Computed values

formula; case; functional; remark; min. Si-Si bond distance [Å]; upper end of the Si–Si bond-length range [Å]; silicon–chlorine bond distance to the adsorbate [Å]
Si(111):Cl with a single Cl on every topmost Si atom; "surface Si atom (bonded to 3 Si, and to Cl of the adsorbate; 2.7 Å below the adsorbate-free surface's top heavy atom) beside reacted ClF3 (split into Cl (on Si), 2 × F (on Si) and Cl2FSi (with Cl2Si from the slab, with no bond to the surface)), areal coverage of 0.87 per square nanometer"; r²SCAN+rVV10; other products may be lower; 2.33; 2.41; 2.11